Calculated properties

- orthorhombic Si3GeSn2(100) [Imm2, orthorhombic], 8.2 Å film, hydrogen-capped: PBE electron affinity 3.52 eV
- CdCl2 [R-3m], sheet, 2 layers: rev-vdW-DF2 electron affinity 4.51 eV
- SnGe [P3m1], (11-20) surface, 6.5 Å film, hydrogen-capped: PBEsol electron affinity 3.82 eV
- LiSbO2 [P4mm], sheet, 3 layers: rev-vdW-DF2 (remark: doubtful) electron affinity 3.59 eV